PBEsol on HSE06 geometries run on Si2N2O (No. 36), C_N-C_N pair, charge +1, spin 1/2, about C1 symmetry, nucleus: N with 3 Si at 1.70 to 1.73 Å, 2.91 Å from the atom with the most spin (remark: this charge is never the stable one) finished: isotropic ¹⁴N hyperfine coupling a = 0.59 MHz, axial ¹⁴N hyperfine coupling b (A∥ = a + 2b) = 1.94 MHz, quadrupole coupling eQVzz/h of ¹⁴N = -1.70 MHz, net spin on the atom (in its Voronoi cell) = 0.038 electrons
HSE06 run on 2H-AlN, O_N-V_N pair, charge +1, spin 1/2, about Cs symmetry, nucleus: N with 4 Al at 1.87 to 1.90 Å, 3.68 Å from the atom with the most spin, mean of 2 alike finished: isotropic ¹⁴N hyperfine coupling a = 8.32 MHz, axial ¹⁴N hyperfine coupling b (A∥ = a + 2b) = 1.20 MHz, quadrupole coupling eQVzz/h of ¹⁴N = 0.23 MHz, field-gradient asymmetry η = 0.61, net spin on the atom (in its Voronoi cell) = 0.025 electrons, net s spin on the atom (in its PAW sphere) = 0.003 electrons
PBEsol on HSE06 geometries run on β-Si3N4 (P63/m), vacancy of N next to a vacancy of Si, charge +1, spin 1, on the N site with 3 Si at a mean 1.73 Å, about C1 symmetry, nucleus: N with 2 Si at 1.71 to 1.72 Å, 3.02 Å from the atom with the most spin finished: isotropic ¹⁴N hyperfine coupling a = 13.0 MHz, axial ¹⁴N hyperfine coupling b (A∥ = a + 2b) = 14.4 MHz, quadrupole coupling eQVzz/h of ¹⁴N = 3.18 MHz, net spin on the atom (in its Voronoi cell) = 0.614 electrons
HSE06 run on alpha-GaN, Al_Ga-V_Ga pair, charge 0, spin 3/2, about Cs symmetry, nucleus: N with 3 Ga at 1.92 to 1.93 Å, with the most spin, mean of 2 alike finished: isotropic ¹⁴N hyperfine coupling a = 12.6 MHz, axial ¹⁴N hyperfine coupling b (A∥ = a + 2b) = 10.9 MHz, quadrupole coupling eQVzz/h of ¹⁴N = 3.26 MHz, field-gradient asymmetry η = 0.04, net spin on the atom (in its Voronoi cell) = 0.710 electrons, net s spin on the atom (in its PAW sphere) = 0.022 electrons